Calculated properties

crystal; symmetry; functional; remark; bulk elastic modulus [GPa]
HfAuCoZn; F-43m; hybrid DFT (HSE06); not the ground state; 141
monoclinic Ti3VSi2Ge2; Pm; SevenNet-0 (machine-learned potential); -; 129